crystal	symmetry	method	formation energy [eV per atom]
Nb3CSb	Cmcm	r2SCAN	-0.45